In-Ga-Zn oxide (amorphous, 1:1:4 metal atomic ratio), O atom (bonded to 1 In and 3 Zn; 2.97 Å from the defect) at interstitial H (charge -1; as a hydroxyl; nearest metals Zn at 2.5 Å, Zn at 2.7 Å, Zn at 2.8 Å, Zn at 2.8 Å and Ga at 3.0 Å) / r²SCAN (remark: such values missed their lab check; a learned potential made the glass; metals trap two of the electrons, and in HSE06 such forms are almost never as stable as charge +1) / quadrupole coupling C_Q of ¹⁷O: 3.19 MHz / field-gradient asymmetry η: 0.33
vapor-phase ligand metathesis of Hf(CH₃O)₂(CH₃)₂ with Al(CH₃)₃ giving Hf(CH₃O)(CH₃)₃ and Al(CH₃O)(CH₃)₂ / collision-limit rate theory on r²SCAN-D4//ωB97X-D3(BJ) (remark: not checked against measurements; no saddle was found, and the real rate may be far lower; the pair may be trapped as a complex) / log10 of an upper bound on the rate constant in cm³ molecule⁻¹ s⁻¹ (100 °C, high-pressure limit): -15.8 / log10 of an upper bound on the rate constant in cm³ molecule⁻¹ s⁻¹ (200 °C, high-pressure limit): -14.4 / log10 of an upper bound on the rate constant in cm³ molecule⁻¹ s⁻¹ (300 °C, high-pressure limit): -13.4 / log10 of an upper bound on the rate constant in cm³ molecule⁻¹ s⁻¹ (400 °C, high-pressure limit): -12.7
the gas-phase oxidative addition Rh(hfac)(CO) + CH3CH2I → Rh(C2H5)(hfac)I(CO), hfac: hexafluoroacetylacetonate / transition-state theory with Eckart tunneling on r²SCAN-D4//ωB97X-D3(BJ) (remark: the same calculation in ωB97M-V missed its lab check on rates; overstated, as the saddle lies below the reactants; may be far slower at low pressure; backside and radical paths weren't searched) / log10 of the rate constant in cm³ molecule⁻¹ s⁻¹ (100 °C, high-pressure limit): -9.7 / log10 of the rate constant in cm³ molecule⁻¹ s⁻¹ (200 °C, high-pressure limit): -9.6 / log10 of the rate constant in cm³ molecule⁻¹ s⁻¹ (300 °C, high-pressure limit): -9.8 / log10 of the rate constant in cm³ molecule⁻¹ s⁻¹ (400 °C, high-pressure limit): -10.4
4H-SiC/SiO₂ heterostructure formed on the polar faces, C atom (bonded to 2 H at 1.08 to 1.10 Å and 2 Si at 1.95 to 1.98 Å; bonded to the added H; 0.7 Å into the amorphous SiO2 from the interface at the Si face (0001) of 4H-SiC) at interstitial H (charge +1; 1.1 Å into the amorphous SiO2 from the interface at the Si face (0001) of 4H-SiC) in a stack / r²SCAN ΔSCF on HSE06 geometries (remark: atoms' shifts narrowly missed their lab check; one small model of the interface) / core-level C 1s binding-energy shift (relative to the same atom without the defect): 0.54 eV
AlH3(N(CH3)3) adsorbed on Al-terminated RuAl(100) precovered with 5.6 Cl per nm², 1.07 nm² cell / optB88-vdW//rev-vdW-DF2 (remark: the same calculation in rev-vdW-DF2 missed its lab check on clean surfaces; the search may have missed a lower arrangement of the layer) / adsorption energy (negative if bound): -3.22 eV / change in adsorption energy from the clean surface (positive if weaker): -1.15 eV
2-atom Ta cluster on the hydroxylated m-HfO₂ (1̄11) surface, with terminal and bridging OH coverages of 2.3 and 2.3 nm⁻², most stable isomer identified, with any surface reaction / PBEsol (remark: the same calculation in r2SCAN+rVV10 missed its lab check; it reacts with the surface, and a lower structure may well be missing) / energy per atom relative to the bulk metal: 2.81 eV / binding energy per atom against free atoms (positive if bound): 6.12 eV
amorphous In-Ga oxide (In:Ga = 2:1), In atom (bonded to 5 O; to 6 O without the defect; 3.99 Å from the defect) at an O vacancy (charge +2; the missing O was bonded to 2 In and 2 Ga; nearest metals In at 2.1 Å, Ga at 2.2 Å, In at 2.2 Å, Ga at 2.5 Å and Ga at 3.7 Å) / LAK on r²SCAN geometries (remark: such values missed their lab check, which had only other elements; a learned potential made the glass) / quadrupole coupling C_Q of ¹¹⁵In: 352 MHz
4H-SiC (P63mc), Ir on Si's site, 4H polytype, charge -2, spin 3/2, on the hexagonal site of Si, about C3v symmetry, nucleus: Si with 4 C at 1.83 to 1.90 Å, 3.09 Å from the atom with the most spin, mean of 3 alike / HSE06 (remark: the isotropic part lacks core polarization) / isotropic ²⁹Si hyperfine coupling a: -9.12 MHz / axial ²⁹Si hyperfine coupling b (A∥ = a + 2b): -0.38 MHz
α-quartz SiO₂ (P3₂21), B replacing Si paired with Hf replacing Si, charge 0, spin 1/2, about C1 symmetry, nucleus: Si with 4 O at 1.60 to 1.65 Å, 3.02 Å from the atom with the most spin / HSE06 / net spin on the atom (in its Voronoi cell): -0.001 electrons / net s spin on the atom (in its PAW sphere): -0.002 electrons / net p spin on the atom (in its PAW sphere): -0.003 electrons / net d spin on the atom (in its PAW sphere): 0.002 electrons
Ar at the Cu Σ3 (111)[11̄0] symmetric tilt GB (fcc), solute on the Cu site 2.1 Å away from the interface plane, boundary area of 0.66 nm² per solute atom / r²SCAN (remark: this method missed its lab check) / segregation energy from a substitutional site in bulk Cu (negative if bound): 0.05 eV
GaAs (F4̄3m), P_As at the perfect screw dislocation, Burgers vector 1/2⟨110⟩, line along ⟨110⟩, core structure: glide set, reconstructed with a double period, one defect per 16.0 Å of line / HSE06 on r²SCAN geometries (remark: the same calculation in r2SCAN missed its lab check in Si) / binding energy to the dislocation (positive if they attract, Fermi level 0.17 eV above the valence band): 0.05 eV / binding energy to the dislocation (positive if they attract, Fermi level 1.16 eV above the valence band): 0.11 eV
amorphous oxide of In and Ga in the atomic ratio 3:1, O atom (bonded to 1 In and 2 Ga; to 2 In and 2 Ga without the defect; 2.60 Å from the defect) at an O vacancy (charge +2; the missing O was bonded to 3 In and 1 Ga; nearest metals In at 2.1 Å, In at 2.2 Å, In at 2.6 Å, Ga at 2.6 Å and In at 3.6 Å) / r²SCAN (remark: such values missed their lab check; a learned potential made the glass) / quadrupole coupling C_Q of ¹⁷O: 5.00 MHz / field-gradient asymmetry η: 0.87
HfC (Fm3̄m), vacancy-assisted Nb migration, substitutional on the Hf site, paired with V_Hf / r²SCAN / Bader charge of Nb (at the transition state): 1.78 e / magnetic moment of Nb (at the transition state): 0 μB / relaxation volume (at the transition state): 7.6 Å³ / shortest Nb-C distance (at the transition state): 1.96 Å
Al(111) surface, no adsorbates or surface termination groups, reaction Et* → CH2=CH2* + H* (ligand's decomposition on a metal; following C2H6 → Et* + H), surface supercell of 1.10 nm² / r²SCAN+rVV10 / activation barrier: 1.53 eV / reverse barrier: 0.27 eV
gas-phase proton-transfer reaction Pt(CH₃O)Cl(CO)₂ + CH₃OH → Pt(CH₃O)₂(CO)₂ + HCl / r²SCAN-D4//ωB97X-D3(BJ) (remark: the same calculation in ωB97M-V missed its lab check on transition metals' reaction enthalpies) / reaction enthalpy at 298 K: 66.8 kJ/mol
reaction 1/2 [Al(N(CH3)2)3]2(g) + Ni(CH2CHCH2)2(g) → NiAl(s) + 3 CH3NCH2(g) + 2 C2H2(g) + 3/2 H2(g) + 2 CH3(g) / r²SCAN+rVV10//rev-vdW-DF2 (remark: this method missed its lab check, putting depositions too far uphill) / electronic reaction energy: 10.91 eV / reaction free energy with each gas at 1 bar (200 °C): 4.64 eV / reaction free energy with each gas at 1 bar (300 °C): 3.53 eV / reaction free energy with each gas at 1 bar (400 °C): 2.42 eV
Si₂CN₄ (Aea2), Er replacing C / HSE06 (remark: this charge state isn't settled) / distance from the Er atom to its nearest neighbour, N (charge +3): 2.31 Å / displacement of the Er atom from the lattice site (charge +3): 2.28 Å / distance from the Er atom to its nearest neighbour, N (charge +2): 2.19 Å / displacement of the Er atom from the lattice site (charge +2): 2.45 Å / distance from the Er atom to its nearest neighbour, N (charge +1): 2.15 Å / displacement of the Er atom from the lattice site (charge +1): 2.34 Å
MgF₂ surface with (110) orientation, reaction Mg* + 2 F* + CH3SH(g) → Mg vacancy + MgF(SCH3)(g) + HF(g) at a top Mg atom (originally bonded to 5 F), cell area 1.58 nm² / ωB97M-V//r²SCAN+rVV10 (remark: r2SCAN+rVV10 missed its lab check on which materials etch) / overall reaction energy per atom removed: 6.65 eV
first saddle point along the reaction coordinate for Zr–O cleavage by HF₂⁻ in water (ZrO₂ modeled as a Zr(OH)₃-OZr(OH)₃ cluster), 2 further explicit waters, etchant at 1 mol/L, a path on which the metal first binds the new group; at this point: Zr-F forms / ωB97M-V/SMD//B3LYP-D4 / Zr-O Wiberg bond order (bond to the leaving group): 0.94 / intrinsic atomic orbital charge on the central Zr: 1.81 e / intrinsic atomic orbital charge on the leaving O: -0.82 e / Zr-F Wiberg bond order (forming bond): 0.05
H_i near the HfO₂/GaAs(110) interface, 0.0 Å into the GaAs from interface 2, the lower (110) face of GaAs against HfO2, bonded to 1 H at charge +1, bonded to 1 Hf at charge -1, Fermi level at the VBM of GaAs, against H2 molecules / HISS (remark: one site in one model; not checked against measurements) / formation energy (charge -1): 1.80 eV
CoSi₂ (Fm3̄m), disorder due to antisite defects, S = 0.50, where S = 1 is full order and S = 0 a random alloy, magnetic moments started ferromagnetic / r²SCAN on PBEsol geometries (remark: the lattice partly rebuilt itself on relaxing; a cell changed shape, which a film might not allow; not fully relaxed; this functional tends to overestimate metals' moments) / mean size of an atom's magnetic moment: 0.08 μB / largest size of an atom's magnetic moment: 1.88 μB
In-Ga-Zn oxide (amorphous, 3:2:1 metal atomic ratio), Ga atom (bonded to 5 O; 3.97 Å from the defect) at an O vacancy (charge 0; the missing O was bonded to 3 In and 1 Ga; nearest metals Ga at 1.6 Å, In at 2.0 Å, In at 2.6 Å, In at 2.6 Å and In at 3.6 Å) / r²SCAN (remark: not checked against measurements; a learned potential made the glass; with the core hole its sign may differ) / initial-state Ga 1s binding-energy shift (relative to its element's mean in the defect-free film): -0.16 eV / initial-state Ga 1s binding-energy shift (relative to the same atom without the defect): -0.02 eV
amorphous oxide of Ga and Zn in the atomic ratio 1:2, Ga atom (bonded to 4 O at 1.86 to 1.92 Å), quenched, defect-free, sample ID 5 / LAK on r²SCAN geometries (remark: such values missed their lab check; a learned potential made the glass) / quadrupole coupling C_Q of ⁷¹Ga: 22.8 MHz
OsAl (Pm3̄m), vacancy-assisted W migration, solute W substituted for Os plus an Os vacancy as the starting pair, whose minimum-energy configuration has W on the Al site, rich conditions bounded by the pure elements or by vacancies forming spontaneously, ignoring competing phases / r²SCAN (remark: this method missed its lab check; may not be converged with the cell's size; an upper bound; diffusion in real samples may be far faster) / activation energy of diffusion with equilibrium vacancies (Os-rich): 3.95 eV / activation energy of diffusion with equilibrium vacancies (Al-rich): 3.06 eV
H_i in a-In-Ti-O (In:Ti = 5:1) / r²SCAN (remark: a learned potential made the glass; not checked against measurements; in r2SCAN it would probably ionise first at some sites) / standard deviation over sites of the lowest single-hop barrier (charge -1, H moves among the metals): 0.37 eV
In-Ga-Zn oxide (amorphous, 3:1:1 metal atomic ratio), In atom (bonded to 5 O; 3.84 Å from the defect) at an O vacancy (charge +2; the missing O was bonded to 1 In, 1 Ga and 1 Zn; nearest metals In at 2.1 Å, Ga at 2.1 Å, Zn at 2.4 Å, In at 3.2 Å and Ga at 3.3 Å) / r²SCAN (remark: such values missed their lab check, which had only other elements; a learned potential made the glass) / quadrupole coupling C_Q of ¹¹⁵In: -121 MHz / field-gradient asymmetry η: 0.35
In-Ga-Zn oxide (amorphous, 2:1:1 metal atomic ratio), In atom (neighbours O at 2.16, 2.18, 2.22, 2.24 and 2.37 Å; H at 1.77 Å; nearest metal Ga at 2.89 Å; 1.77 Å from the defect) at interstitial H (charge -1; as H on metal; nearest metals In at 1.8 Å, In at 2.7 Å, Zn at 2.8 Å, Zn at 2.9 Å and Zn at 3.5 Å) / HSE06 on r²SCAN geometries (remark: such values missed their lab check, which had only other elements; a learned potential made the glass; usually not the lowest form at this charge) / quadrupole coupling C_Q of ¹¹⁵In: -222 MHz / field-gradient asymmetry η: 0.47
the third transition state in the aqueous cleavage of the Si-F bond of Si(OH)3-F by water, 2 further explicit waters, in pure water, associative path; at this point: Si-F breaks and 2 H transfers / B3LYP-D4/C-PCM / Si-F distance (bond to the leaving group): 2.120 Å / magnitude of the imaginary frequency: 192 cm-1
adsorbate-free rutile-type SnO₂(110), ordered monolayer of the carboxylic acid C3H6O2 (R-COOH → RCOO* + H*, R = ethyl, H* on a surface anion) / optB88-vdW on rev-vdW-DF2 geometries (remark: this kind of calculation missed its lab check; sensitive to the slab's thickness; at one density or more, not every molecule is bonded to the surface; at one density or more, protons moved, so the layer isn't quite the equation's product) / packing density with the lowest energy per molecule (out of 2.33, 3.11 and 4.66): 2.33 molecules/nm²
reactant complex of the gas-phase protolysis Ir(CH2CHCHCH2)Cp + HCOOH → Ir(CH2CHCHCH2)(HCOO) + CpH, in the singlet electronic state / ωB97M-V//ωB97X-D3(BJ) (remark: not checked against measurements) / enthalpy at 298 K relative to the separated reactants: -39.8 kJ/mol
H₃PO₄ attack on the Si–N bond of Si(SiH₃)₂(NH₂)–NHSiH₃ (SiRN cluster model) in water, associative attack at 1 molar etchant, with 3 more water molecules included explicitly / ωB97M-V/SMD//B3LYP-D4 (remark: this method missed its lab check) / electronic energy of the reactant complex relative to the separated reactants: -71.2 kJ/mol / electronic energy of the first intermediate relative to the separated reactants (adduct): -99.0 kJ/mol / electronic energy of the second transition state relative to the separated reactants (H transfer): -71.2 kJ/mol / electronic energy of the second intermediate relative to the separated reactants (adduct): -111.4 kJ/mol / electronic energy of the product complex relative to the separated reactants: -96.9 kJ/mol
the intermediate in the aqueous cleavage of the Si-C bond of Si(OH)2F-CH2SiH3 (a cluster model of SiC or SiCO) by water (helped by ethylenediamine), 3 further explicit waters, etchant at 1 mol/L, associative path; at this point: adduct / ωB97M-V/SMD//B3LYP-D4 / Si-C Wiberg bond order (bond to the leaving group): 0.71 / intrinsic atomic orbital charge on the central Si: 1.81 e / intrinsic atomic orbital charge on the leaving C: -1.12 e